Calculated properties

TaSn3S8 (P-3m1) / r2SCAN+D3(BJ) / lattice constant a 3.587 Å / lattice constant c 23.75 Å
L12 Ni3Ge (Pm-3m), Si substituting for Ge, 1 in 8 / GGA-PBEsol / substitution energy -0.72 eV
Te (110) surface (Pm-3m, #221), 8.9 Å thin film / GGA-PBEsol / density of states within about 0.2 eV of the Fermi level 0.727 states/eV per atom
HfSn₂S₆ (P-3m1, #164) / r2SCAN+rVV10 / calculated widest gap near the Fermi level 1.476 eV / calculated gap between filled and empty levels 1.476 eV
SrV₃O₇ (Pmmn, #59), Ta substitutional on vanadium (Ta_V) (9-fold site), 1/12 substitution / HSE / calculated widest gap near the Fermi level 2.600 eV / calculated gap between filled and empty levels 0.957 eV / net spin moment of the cell 12 μB / largest spin moment on one atom 0.844 μB
Cs₂MgMnF₆ (P4/mmm, #123) / RS-DDH / calculated band gap 7.78 eV
TaNb (Fd-3m, #227) / r²SCAN / lattice constant a 6.611 Å
Sr2AuAl7 (P4mm), neutral Sr interstitial, 40-atom cell / HSE12s / density of states within about 0.4 eV of the Fermi level 0.257 states/eV per atom
alpha-WP₂, neutral interstitial Cu atom (Cuᵢ), P-rich case, periodic cell with 36 atoms / HSE (remark: doubtful: it includes the strain energy of another functional's geometry) / formation energy 2.26 eV
AuZn₅ (10-10) surface (P-62m, #189), 8.2 Å thin film / vdW-DF-C09 (remark: doubtful) / density of states within about 0.2 eV of the Fermi level 0.313 states/eV per atom
CaNbPd₆ (P4/mmm, #123) / AM05 (remark: doubtful) / density of states within about 0.4 eV of the Fermi level 0.506 states/eV per atom
Rb₂ReI₆ (Fm-3m, #225) / GGA-PBEsol (remark: not the ground state; without LO-TO splitting) / highest zone-center phonon frequency 164 cm⁻¹
InGaSeTe (P6₃mc, #186) / HSE06+D3 / calculated smallest direct gap 1.327 eV
AlAsSe₃ (C2/m, #12), neutral Al vacancy (VAl), vs. pure elements, 30 atoms/cell / r2SCAN+rVV10 / formation energy 3.60 eV
CdHg3SeTe3 (Amm2), neutral Se interstitial, 32-atom cell, from the pure elements / r²SCAN / formation energy 1.08 eV
D0a MoNi₃ (001) surface, 13.2 Å thin film / r²SCAN / work function 4.49 eV
TaIrCo4 (F-43m) / PBEsol+DMFT / largest lasting moment of a d shell in the paramagnet 0.596 μB / largest instantaneous moment of a d shell 1.545 μB
HfS3 (P21/m), La substituting for Hf, 1 in 8 / vdW-DF-cx / net spin moment of the cell 0.998 μB / largest spin moment on one atom 0.100 μB
Au₃Ag₇In₂ (P2/m, #10) / HSE / density of states within about 0.4 eV of the Fermi level 0.266 states/eV per atom
PtSe₄ (P2₁/c, #14) / rVV10 / volume 23.7 Å³ per atom
MnPt2Pd6 (C2/m) / GGA-PBEsol (remark: not the ground state) / formation energy -0.12 eV per atom
Ca2Pt4GaSi3 (P-4m2), neutral H interstitial, 40-atom cell, from the pure elements / HSE (remark: doubtful: it includes the strain energy of another functional's geometry) / formation energy 0.34 eV
La₄Ir₃Ga (Pmm2, #25), Fe substitutional on Ir (FeIr) (site 2 of 3), 1/12 substitution / GGA-PBEsol / density of states within about 0.4 eV of the Fermi level 0.797 states/eV per atom / spin polarisation near the Fermi level -6.69 % / net spin moment of the cell 2.196 μB / largest spin moment on one atom 2.071 μB
Rb₂VF₂Br₄ (100) surface (I4/mmm, #139), 11.2 Å thin film / HSE / electron affinity 5.04 eV